* AlYSe<sub>3</sub> (R32): LAK calculated lowest direct band-gap energy E<sub>dir</sub> 1.825 eV